Formula  Space group  Method  Average volume per atom [Å³ per atom]
Ti4Ru3Cu  C2/m  PET-OMAD-S (machine-learned potential)  14.1